[HSE06//r2SCAN+rVV10] Cl-terminated Ge(100)-(2×1) (one Cl on each dimer atom) after adsorption of 3.1 O per nm², reaction O(g) → O(surface), periodic surface cell, 1.28 nm² in area (remark: r2SCAN+rVV10 missed its lab check on metals; a rebuilt layer, which a real surface needn't reach): mean ΔE_rxn from zero up to this coverage = -4.92 eV
[RPBE//r2SCAN+rVV10] initially bare InP(110), after adsorbing 4.1 I per nm², reaction HI(g) → I(surface) + 1/2 H2(g), 1.47 nm² cell (remark: r2SCAN+rVV10 missed its lab check on metals; a rebuilt layer, which a real surface needn't reach): mean ΔE_rxn from zero up to this coverage = -0.86 eV
[HSE06//r2SCAN+rVV10] restructured clean m-ZrO2(001) after adsorption of 8.4 HF molecules per nm², reaction HF(g) → HF(surface, split or whole), periodic surface cell, 1.07 nm² in area (remark: not checked against measurements; a rebuilt layer, which a real surface needn't reach): mean ΔE_rxn from zero up to this coverage = -1.59 eV, mean ΔE_rxn from 5.6 nm⁻² up to this coverage = -1.14 eV